Computed values

compound	symmetry	case	method	remark	mean electron mass [electron masses]
trigonal PbSi5C6	P3m1, no. 156	-	DFT (PBE)	doubtful: the gap is so narrow that the bands may be inverted	0.45
GeSe	-	sheet, -1.6% uniaxial strain in its plane, at right angles to a shortest lattice vector	DFT (PBE)	-	0.32
rhombohedral Be2RbBO3F2	R32, no. 155	-3.6% biaxial strain in the (0001) plane	DFT (PBEsol)	-	0.54
monoclinic In2GeSnO7	Cm, no. 8	-	DFT (r2SCAN)	-	0.24
rhombohedral YLiPCl	R3m, no. 160	-	DFT-LDA	-	0.76
monoclinic ordered Ba0.5Ca0.5Mg2P2	P2/m, no. 10	+1% biaxial strain in the (100) plane	PBE+D3	-	0.34
rhombohedral Ge2SiN4	R3m, no. 160	-	DFT (r2SCAN)	-	0.37
monoclinic antimony sulfide (Sb2S3)	C2/m, no. 12	-3% uniaxial strain along [100]	PBE+D3(BJ)	doubtful	0.24
rhombohedral ordered LiTa0.5Nb0.5O3	R3, no. 146	+3.6% uniaxial strain along [0001], other dimensions held	DFT (PBEsol)	-	1.29
rhombohedral HgCa2B2O6	R-3m, no. 166	-	DFT (PBE)	-	0.34
GeSb2SeTe3	-	nanosheet	DFT (PBE)	-	0.10
ordered MoS1.5Te0.5	-	nanosheet, +3% biaxial strain in its plane	GLLB-SC	-	0.40
Li6PAs	P-6m2	+3% biaxial strain in the (10-10) plane	DFT (PBEsol)	-	0.30
rhombohedral YbGeBiCl	R3m, no. 160	-	rev-vdW-DF2	-	0.23
ReVTe4	-	nanosheet	DFT (r2SCAN)	-	0.80
Ga2SeS	P-6m2	-2.4% uniaxial strain along [1-100], other dimensions held	PBE+D3(BJ)	-	0.56
ZrCl4	P2/c	at 6 GPa	r2SCAN+D3(BJ)	-	1.26
monoclinic lanthanum tantalate (LaTaO4)	P2/c, no. 13	-	DFT (r2SCAN)	-	1.62
Ca5ZnO6	P-6m2	+3% biaxial strain in the (0001) plane	DFT (PBE)	-	0.48
K2HF	P4/mmm	-	WC	doubtful	0.75
rhombohedral HgCsAs3O6	R3, no. 146	-	DFT (PBEsol)	-	1.01
Pb2MgMoO6	C2/m	-	DFT (PBE)	-	1.01
monoclinic ordered WS0.75SeTe0.25	Cm, no. 8	+0.8% uniaxial strain along [010]	r2SCAN+D3(BJ)	-	0.44
PtSe2	-	sheet	LAK	-	0.32